Calculated properties

pyrochlore yttrium zirconate was studied in r²SCAN shifted to the HSE06 gap, where its long-wavelength index of refraction equals 2.01, its high-frequency dielectric constant ε∞ equals 4.05, its RI at 589 nm equals 2.05, its νd equals 40, its E_onset (direct absorption, α = 1/μm) equals 5.20 eV and its calculated absorption onset relative to the band gap equals 0.78 eV.